First-principles data

Ti at the Σ3 (112)[1-10] symmetric tilt grain boundary in fcc Cu, 1.6 solute atoms per nm²
functional: RPBE
remark: the same calculation in r2SCAN missed its lab check
energy change on moving the solute from its most stable bulk Cu site to the most stable segregation site (negative if bound): -0.16 eV